First-principles data

Task: estimate the r2SCAN result for a single Sb atom inserted into an amorphous SiN:H network with 20 at.% H (q = +3, average of the lowest-energy sites of the cells) (remark: the glass is a bond-switching model; the guest binds to a flaw of the glass in some cells).
Answer: net Bader charge of Sb 1.71 e and net spin magnetization 0 μB

Task: estimate the transition-state theory on ωB97M(2)//PBE0-D3(BJ) result for the gas-phase reaction Sc(iBu)3 → ScH(iBu)2 + Me2C=CH2 (remark: not checked against measurements; the saddle lies below the separated products).
Answer: log10 k∞ (s⁻¹) at 200 °C 5.2, log10 k∞ (s⁻¹) at 300 °C 6.6 and log10 k∞ (s⁻¹) at 400 °C 7.6

Task: estimate the HSE06+rVV10 on r2SCAN+rVV10 geometries result for Hf adatom on free-standing graphene with a 21.8° tilt grain boundary of pentagon-heptagon pairs (remark: not checked against measurements; assumes that the spin changes freely).
Answer: cross-layer diffusion barrier starting at the landing site 4.96 eV

Q: What does PBE0-D3(BJ) give for the gas-phase reaction PH2F → PH + HF (remark: not checked against measurements; the products need a change of spin)?
A: The ΔH^‡(298 K), single step is 304.3 kJ mol⁻¹ and the ΔS^‡ for one step at 298 K, 1 bar is 12 J/(mol K).

Q: What does RPBE//rev-vdW-DF2 give for the elementary step Rh(CH2CHCH)* + * → Rh* + CH2CHCH* on Rh(111) (remark: this method puts whole depositions too far uphill)?
A: The ΔE of reaction with adsorbates at infinite separation is 0.43 eV.

Q: What does PBEsol ΔSCF on r2SCAN+rVV10 geometries give for a C atom (bonded to H, 2 C and Ru; one of 5 alike) of intact adsorbed (benzene)(1,3-cyclohexadiene)ruthenium on clean TiN(100) (0.86 nm⁻² coverage) (remark: its lab check passed, but had no case like this; partly dissociated, with a bond stretched by over 18%)?
A: The C 1s core-level binding energy relative to E_F (calibrated against one experimental peak) is 284.58 eV.

Task: estimate the PBEsol result for polar orthorhombic (Pca21) HfO2 with Ti on 18.8% of the cation sites (unstressed, one Hf26Ti6O64 SQS, uniform polarization inversion, polar → tetragonal → reversed polar) (remark: the same calculation in r2SCAN+rVV10 missed its lab check; the tetragonal structure is distorted; real films switch at far lower fields).
Answer: intrinsic coercive field from max. dE/dP along the path, forward switching 16.1 MV/cm and intrinsic E_c from the steepest slope of the path (backward) 11.4 MV/cm

Q: What does rev-vdW-DF2 give for dissociation of adsorbed CH2NH into CHNH* and H* on Al-terminated θ-CuAl2(001) (remark: this method missed its lab check)?
A: The forward activation barrier from the adsorbed reactant is 1.42 eV and the E_TS − E(gas-phase reactant) is -1.12 eV.

Task: estimate the B2GP-PLYP-D3(BJ)//ωB97X-D3(BJ) result for gaseous SiH2(iPr) (name: dihydrido(isopropyl)silicon).
Answer: adiabatic electron affinity (EA_a) 1.13 eV

Q: What does r2SCAN on r2SCAN+rVV10 geometries give for the reaction Si-O + HF → Si-F + H-O of one molecule with one Si-O bond in amorphous Hf2Si2O5N2 network (2 typical bonds, averaged) (remark: barely checked against measurements; a learned potential made the glass; probably about 0.2 eV too low, to judge by coupled cluster on molecules; the search is unsure in glasses with a metal; many such bonds gave no path; the molecule may have easier ways to react; at some sites the attacked bond doesn't fully break; at some sites a higher saddle may lie on the way)?
A: The reaction barrier measured from the free molecule and the empty glass is 0.84 eV.

Q: What does r2SCAN+rVV10 give for rutile-structured TiO2 with 1 lanthanum substituted for titanium and 1 interstitially incorporated hydrogen per 8 formula units (lowest-energy configuration found, zero stress, space group P1) (remark: not checked against measurements; the rutile cell is partly reconstructed)?
A: The VBM O fraction is 0.96, the titanium character of the conduction-band-edge states is 0.93 and the oxygen character of the conduction-band-edge states is 0.06.

Q: What does ωB97M-V/SMD//B3LYP-D4 give for the first transition state in the aqueous cleavage of the Si-O bond of Si(OSiH3)2(SiH3)-OSiH3 (a cluster model of silicon's native oxide) by F⁻ (3 further explicit waters, etchant at 1 mol/L, associative path; at this point: Si-F forms)?
A: The Wiberg bond index of the Si–O bond to the leaving group is 0.71, the IAO partial charge of the central Si is 1.50 e, the IAO charge on the leaving O is -1.00 e and the Wiberg bond index of the forming Si–F bond is 0.18.

Q: What does a collision-limit estimate on r2SCAN-D4//PBE0-D3(BJ) give for the gas-phase reaction WO2Et2 → WO2Et + Et (remark: not checked against measurements)?
A: The upper limit of log10 k∞ (k∞ in s⁻¹) at 200 °C is -12.7, the upper limit of log10 k∞ (k∞ in s⁻¹) at 300 °C is -7.1 and the upper limit of log10 k∞ (k∞ in s⁻¹) at 400 °C is -3.2.

Q: What does HSE06 give for interstitial S inside the layer in free-standing monolayer 1T-HfS2 (remark: the same atoms are lower as another defect; such sites, shapes and spins missed their lab check)?
A: The M_tot (spin only, q = 0) is 0.0 μB.

Task: estimate the r2SCAN-D4//PBE0-D3(BJ) result for the gas-phase reaction InH2(vinyl) → InH + C2H4 (remark: not checked against measurements).
Answer: ΔH^‡(298 K), single step 199.9 kJ mol⁻¹

Q: What does HSE06 (partly with r2SCAN force constants) + T-matrix and Boltzmann transport give for the point defect Se_C in 3C-SiC (F-43m) (q = +1, S = 1/2, n_def = 1 × 10²⁰ cm⁻³, no scattering by free electrons or holes) (remark: the same calculation in r2SCAN missed its lab check on dopants that give free carriers; the defect's scattering is probably a little low; leaves out scattering by the defect's spin or reorientation; may not be converged in the phonon mesh)?
A: The κ_L (300 K, defect IFC perturbation only) is 352 W/m-K.

Task: estimate the PBEsol + Boltzmann transport with a constant mean free path result for MoP4 (C2/c) (r2SCAN structure, axes a < c < b) (remark: the same calculation in r2SCAN missed its lab check; a component's sign depends on the scattering that is assumed).
Answer: direction-averaged initial slope dρ_H/dB of the ordinary Hall resistivity at 295 K (negative if electron-like) -24.4 ×10⁻¹⁰ m³/C

Task: estimate the PW6B95-D3(BJ)//ωB97X-D3(BJ) result for the complex between the products RhI(CO)2 and CH3CHCH2 of the gas-phase Rh(CH2CHCH2)(CO)2 + HI protolysis (singlet state) (remark: not checked against measurements).
Answer: H − H(separated reactants) at 298 K -117.3 kJ mol⁻¹

Q: What does r2SCAN give for an O atom (bonded to 1 In and 3 Zn; 3.70 Å from the defect) at interstitial H (charge +1; as a hydroxyl; nearest metals Zn at 2.5 Å, Zn at 2.5 Å, Zn at 2.6 Å, Zn at 2.7 Å and Ga at 3.2 Å) in amorphous In-Ga-Zn oxide (In:Ga:Zn = 1:1:4) (remark: such values missed their lab check; a learned potential made the glass)?
A: The ¹⁷O quadrupolar coupling constant C_Q is 1.57 MHz and the quadrupole asymmetry parameter η is 0.19.

Q: What does DD-PBE0 on HSE06 geometries give for Al on Si's site in β-Si3N4 (P63/m) (charge 0, spin 1/2, about Cs symmetry, nucleus: Si with 4 N at 1.69 to 1.76 Å, 3.45 Å from the atom with the most spin, mean of 2 alike) (remark: the isotropic part lacks core polarization)?
A: The ²⁹Si isotropic hf coupling (A_xx + A_yy + A_zz)/3 is 4.72 MHz and the silicon-29 dipolar hyperfine coupling constant (A∥ − A_iso)/2 is -0.41 MHz.

Task: estimate the rev-vdW-DF2 on r2SCAN+rVV10 geometries result for the reaction B-N + NH3 → B-NH2 + H-N of one molecule with one B-N bond in amorphous sp²-bonded BN (at one 1.47 Å bond picked as typical, with the attacked B bonded to 3 N, and the leaving N to 3 B at angles of 110° and 122° to the bond) (remark: not checked against measurements; the glass is a bond-switching model; other bonds change too).
Answer: energy of the unreacted molecule adjacent to the bond vs. the isolated molecule and guest-free glass -0.88 eV

Task: estimate the binary-encounter-Bethe (BEB) theory on Hartree-Fock orbitals with an ωB97M-V threshold result for gaseous CFBrI2 (name: bromofluorodiiodomethane) (remark: not checked against measurements).
Answer: electron-impact ionisation rate coefficient for Maxwellian electrons at kT = 2 eV 6.2e-16 m³/s, electron-impact ionisation rate coefficient for Maxwellian electrons at kT = 3 eV 4.7e-15 m³/s, electron-impact ionisation rate coefficient for Maxwellian electrons at kT = 5 eV 2.8e-14 m³/s and electron-impact ionisation rate coefficient for Maxwellian electrons at kT = 10 eV 1.3e-13 m³/s

Task: estimate the PBEsol ΔSCF on r2SCAN+rVV10 geometries result for a surface Ga atom (bonded to 3 O, and to C of the adsorbate; 1.0 Å below the adsorbate-free surface's top heavy atom) beside reacted GaMe3 (split into C2H6Ga (on O) and CH3 (on Ga)) on amorphous InGaZnO4 with 6.9 OH per nm² (coverage 0.86 per nm²) (remark: its lab check passed, but had no case like this; one small patch, and a learned potential made the glass; the surface is metastable, as it has a lower form; other products may be lower).
Answer: Ga 2p3/2 BE shift from the substrate signal 0.07 eV

Q: What does scalar-relativistic ωB97M-V give for an isolated Cl⁰–La⁰ atom pair (most stable electronic state found within the spin-unrestricted approach) (remark: unlike r2SCAN's)?
A: The net number of unpaired electrons at 1 Å is 0.00, the net number of unpaired electrons at 1.3 Å is 2, the net number of unpaired electrons at 1.5 Å is 0.00, the net number of unpaired electrons at 1.6 Å is 0.00, the net number of unpaired electrons at 2 Å is 0.00 and the net number of unpaired electrons at 2.2 Å is 0.00.

Q: What does r2SCAN + a Boltzmann size-effect model give for Ti3B4 (Immm) ((101) single crystal, in-plane transport perpendicular to [010], fully diffuse surface scattering (p = 0)) (remark: not checked against measurements; its bulk resistivity comes from a calculation that missed its lab check)?
A: The ρ(295 K) of a square wire, w = h = 5 nm is 64.4 μΩ cm, the ρ(295 K) of a square wire, w = h = 10 nm is 41.6 μΩ cm and the ρ(295 K) of a square wire, w = h = 20 nm is 29.9 μΩ cm.

Task: estimate the r2SCAN+rVV10 result for an anatase cell of 12 TiO2 units in which aluminum replaces 4 of the titanium atoms and 2 oxygen atoms are missing (stress-free P1 structure, one SQS configuration) (remark: not checked against measurements).
Answer: computed VBM–CBM gap 3.46 eV

Task: estimate the HSE06 on r2SCAN+rVV10 geometries result for Zn/Zr co-doped rocksalt AlN with 25% Zn and 25% Zr on the cation sites (fully relaxed Al24Zn12Zr12N48 supercell, one special quasi-random structure) (remark: the same calculation in r2SCAN+rVV10 missed its lab check).
Answer: energy difference from the wurtzite phase, E − E_wurtzite 219.7 meV per formula unit

Task: estimate the r2SCAN-D4//ωB97X-D3(BJ) result for gaseous AlMe2(NHtBu) (name: (tert-butylamido)dimethylaluminium) (remark: this method's mean absolute error is over its lab check's limit).
Answer: ionization energy without geometry relaxation 8.29 eV

Task: estimate the r2SCAN+rVV10 result for the reaction HfCp(NMe2)3 → C11H22HfN3* + H* (by C-H scission; HfCp(NMe2)3 = (cyclopentadienyl)tris(dimethylamido)hafnium) at a full inhibitor layer of butanal (bound by butanal → C4H7O* + ½ H2; 3.8 per nm²) on bare Ru(0001) (1.57 nm² cell) (remark: not checked against measurements; an unconfirmed saddle).
Answer: transition-state energy relative to the separated reactants 0.41 eV, activation barrier from the adsorbed state 1.18 eV and TS energy on the inhibited surface relative to that on the uninhibited surface, each at its best site 3.47 eV

Q: What does r2SCAN give for the R3m phase of InGaZnO4 with silicon impurities occupying 6.25% of the gallium lattice sites (7.7×10²⁰ per cm³) (Ga and Zn ordered into separate layers, periodic impurities in the neutral charge state, lattice vectors from r2SCAN before doping, SOC off) (remark: not checked against measurements)?
A: The doping-induced valence band edge shift (aligned at the host cores) is -0.038 eV, the valence-band-edge spectral weight after doping is 96 %, the percentage contribution of silicon to the valence band maximum (VBM) is 0.0 %, the CBM energy of the doped crystal relative to the pristine CBM, after alignment at the host cores is -0.039 eV, the spectral weight retained by the conduction band edge is 99 % and the Si character at the bottom of the conduction band is 0.7 %.

Q: What does HSE06 give for Au2Y (I4/mmm) (remark: not checked against measurements)?
A: The ρ₀λ product along a (constant mean free path approximation) is 17.5 ×10⁻¹⁶ Ω m², the product of bulk resistivity and electron mean free path for current along c, with constant mean free path is 15.1 ×10⁻¹⁶ Ω m² and the (ρ₀λ)_avg, average over transport directions, constant mean free path is 16.6 ×10⁻¹⁶ Ω m².

Task: estimate the r2SCAN result for one N atom replacing one O atom in amorphous Ga-Zn oxide (Ga:Zn atomic ratio 2:1) (site: O, original coordination: 3 Ga (1.86, 1.92, 2.02 Å), Fermi level: CBM, reference states: ½N2 and ½O2) (remark: a learned potential made the glass; not checked against measurements, and a related check on crystals missed; a single hole may be bound too weakly; one site in one model).
Answer: ΔE_f (charge 0) 4.52 eV